Q: What does r²SCAN give for the Σ5 (001) twist grain boundary in fluorite NiSi2 (remark: not checked against measurements; a lower structure may exist)?
A: The work of separation per unit area is 2.41 J m-2.